Simulation summary

## bare NiSi(010), in the setting Pnma, whose b is the shortest axis, surface Si atom (bonded to 4 Ni and Si, and to F of the adsorbate; 0.1 Å above the adsorbate-free surface's top heavy atom; one of 2 alike) beside reacted octafluorocyclobutane (split into C4F6 (with no bond to the surface) and 2 × F (on Si)), coverage 0.89 per nm²
RPBE ΔSCF on r2SCAN+rVV10 geometries results
remark: its lab check passed, but had no case like this; the thin slab distorts; the surface is metastable, as it has a lower form; other products may be lower
Si 2p3/2 binding energy (referenced to the Fermi level, calibrated to one measured line): 100.08 eV
EB(Si 2p3/2) − EB(substrate Si 2p3/2): 0.41 eV

## bare Si(100), with buckled dimers (p(2×2)), surface Si atom (bonded to 3 Si, and to Hf of the adsorbate; 0.2 Å below the adsorbate-free surface's top heavy atom; one of 2 alike) beside reacted HfCl4 (split into Cl2Hf (on Si) and 2 × Cl (on Si)), coverage 0.85 per nm²
HSE06 ΔSCF on r2SCAN+rVV10 geometries results
remark: its lab check passed, but had no case like this; other products may be lower
silicon 2p3/2 ionisation energy referred to the adsorbate-free surface's vacuum level after calibration against a single measured line: 104.01 eV
EB(Si 2p3/2) − EB(substrate Si 2p3/2): -0.28 eV

## am-SiO2 with a surface OH concentration of 4.1 per nm², Si atom (in a molecule with no bond to the surface; bonded to 2 H and 2 N) of intact adsorbed SiH2(NHtBu)2, areal coverage of 0.69 per square nanometer
r2SCAN ΔSCF on r2SCAN+rVV10 geometries results
remark: its lab check passed, but had no case like this; one small patch, and a learned potential made the glass; the surface is metastable, as it has a lower form
silicon 2p3/2 ionisation energy referred to the adsorbate-free surface's vacuum level after calibration against a single measured line: 106.42 eV
EB(Si 2p3/2) − EB(substrate Si 2p3/2): -2.44 eV
ΔBE_initial(Si 2p3/2) vs. substrate peak: -2.05 eV
final-state (screening) contribution to the Si 2p3/2 binding energy shift from the substrate line: -0.39 eV

## adsorbate-free β-Si3N4(0001), surface Si atom (bonded to 3 N, and to Cl of the adsorbate; 0.3 Å below the adsorbate-free surface's top heavy atom; one of 3 alike) beside intact adsorbed HfCl4, areal coverage of 0.67 per square nanometer
r2SCAN ΔSCF on r2SCAN+rVV10 geometries results
remark: its lab check passed, but had no case like this; the surface is metastable, as it has a lower form; partly dissociated, with a bond stretched by over 18%
silicon 2p3/2 ionisation energy referred to the adsorbate-free surface's vacuum level after calibration against a single measured line: 107.59 eV
EB(Si 2p3/2) − EB(substrate Si 2p3/2): 0.78 eV
ΔBE_initial(Si 2p3/2) vs. substrate peak: 0.82 eV
final-state (screening) contribution to the Si 2p3/2 binding energy shift from the substrate line: -0.04 eV

## CoSi2(111) without adsorbates, its outer trilayer consisting of one Co plane between two Si planes, surface Si atom (bonded to 3 Co and 3 Si, and to C of the adsorbate; level with the adsorbate-free surface's top heavy atom; one of 2 alike) beside reacted AlEt3 (split into C2H5Al (on Co and Si) and 2 × C2H5 (on Si)), areal coverage of 0.91 per square nanometer
PBEsol ΔSCF on r2SCAN+rVV10 geometries results
remark: its lab check passed, but had no case like this; other products may be lower
Si 2p3/2 binding energy (referenced to the Fermi level, calibrated to one measured line): 99.25 eV
EB(Si 2p3/2) − EB(substrate Si 2p3/2): -0.33 eV

## Si0.5Ge0.5(100)-(2×1), with one H on each dimer atom, surface Si atom (bonded to Si and 2 Ge, and to Zr of the adsorbate; 0.1 Å above the adsorbate-free surface's top heavy atom) beside the adsorbed product of the step Si-H* + Zr(NMe2)4 → Si-Zr(NMe2)3* + HNMe2, coverage 0.82 per nm²
r2SCAN ΔSCF on r2SCAN+rVV10 geometries results
remark: its lab check passed, but had no case like this; one random arrangement of the alloy; the product may have lower forms
silicon 2p3/2 ionisation energy referred to the adsorbate-free surface's vacuum level after calibration against a single measured line: 103.53 eV
EB(Si 2p3/2) − EB(substrate Si 2p3/2): -0.42 eV
ΔBE_initial(Si 2p3/2) vs. substrate peak: -0.43 eV
final-state (screening) contribution to the Si 2p3/2 binding energy shift from the substrate line: 0.01 eV